DFT results

[HSE06] orthorhombic Ba3SrO8 (space group No. 71) (remark: doubtful: the cell and its end members may not have kept one structure): alloy formation enthalpy from the I4/mmm parent compounds BaO2 and SrO2 = 12.71 meV per atom